Simulation summary

compound	symmetry	case	functional	remark	result
Nb3Sr2BaO9	P4/mmm, No. 123	-	SevenNet-0 (machine-learned potential)	without LO-TO splitting	maximum zone-center phonon frequency (no LO-TO splitting) 597 cm-1
ReMoS2Se2	-	2D sheet, biaxial in-plane strain ε = +1.5%	PBE	-	average nearest-neighbor distance 2.441 Å; distance between the outermost atomic planes 3.355 Å; shortest Re nearest-neighbour distance 2.376 Å; distance from rhenium to the furthest atom in its first coordination sphere 2.551 Å
GaAlSe3	R-3	-	PBEsol	-	mean atomic volume 20.8 A^3/atom
Nb4VN5	I4/mmm	+3% biaxial strain in the (100) plane	optB86b-vdW	-	mean density of states in a window of roughly ±0.2 eV centred on E_F 0.546 states/eV per atom; DOS spin polarization near E_F 19.48 %; highest spin magnetic moment among all atomic sites 1.263 μ_B
Sc3BSn	Pm-3m	-	MACE-MPA-0 (machine-learned potential)	-	incompressibility 71 GPa
ScIn2GaO6	R3	+2% biaxial strain in the (0001) plane	HSE06	-	calculated bandgap energy 3.44 eV
Hg3Cd3S5Se	P3m1, No. 156	-	Stillinger-Weber (force field)	-	mean atomic volume 25.4 A^3/atom
SnSi2O6	C222	-	PBE0@PBE	-	calculated min. direct gap 5.755 eV